Calculated properties

Ag2HgSnSeS3 (Cm) | r2SCAN+rVV10 | volume per atom 25.0 Å3/atom
LaAu3In4 (P4/mmm) | r2SCAN+rVV10 | volume per atom 23.5 Å3/atom
C6O3N6 (P21) | r2SCAN+rVV10 | volume per atom 12.5 Å3/atom
AgPS (Pnma) | DFT (r2SCAN) | volume per atom 20.8 Å3/atom